Simulation summary

BeC2 [P42/mnm]; LDA; wavenumber of the lowest-lying optical phonon at the Brillouin zone centre (negative if imaginary): -428.7 cm^-1
columbite TiO₂; GGA-PBEsol; wavenumber of the lowest-lying optical phonon at the Brillouin zone centre (negative if imaginary): 145.1 cm^-1; average lattice thermal conductivity at 300 K: 7.150 W/(m·K); isotropic average of the lattice thermal conductivity tensor at 300 K in the absence of isotopic disorder: 7.175 W/(m·K) [lab value: TiO2 (rutile, P42/mnm): thermal conductivity = 0.08 W/(cm K) (approximate value)]
Sc4Zr2Cr2ON [I4/mmm]; GGA-PBEsol; wavenumber of the lowest-lying optical phonon at the Brillouin zone centre (negative if imaginary): -72.78 cm^-1
Ca₂La₄CoNi₃ [Cm, No. 8], +2% biaxial strain in the (001) plane; r²SCAN; wavenumber of the lowest-lying optical phonon at the Brillouin zone centre (negative if imaginary): 43.06 cm^-1